Computed values

A nearest-neighbor S_N–Li_Al pair in aluminium nitride (charge +2, spin 3/2, about C3v symmetry, nucleus: Al with 3 N at 1.85 to 1.86 Å and 1 S at 2.27 Å, 3.21 Å from the atom with the most spin, mean of 3 alike) was studied in PBEsol on HSE06 geometries (remark: the ground state is unsure; the isotropic part lacks core polarization), where its isotropic component of the aluminum-27 hyperfine interaction equals -0.17 MHz and its ²⁷Al anisotropic hyperfine constant b (A∥ = a + 2b) equals 0.66 MHz.
Within r²SCAN on HSE06 geometries, a nearest-neighbor Mg_Al–Ga_Al pair in theta-aluminium oxide (charge 0, spin 1/2, on the Al site with 4 O at a mean 1.77 Å and the Al site with 6 O at a mean 1.93 Å, about C1 symmetry, nucleus: Al with 4 O at 1.73 to 1.82 Å, 1.82 Å from the atom with the most spin) (remark: HSE06, which gave the structure, may spread the hole too far; the isotropic part lacks core polarization) is found to have an isotropic component of the aluminum-27 hyperfine interaction of -18.8 MHz and a ²⁷Al anisotropic hyperfine constant b (A∥ = a + 2b) of 0.72 MHz.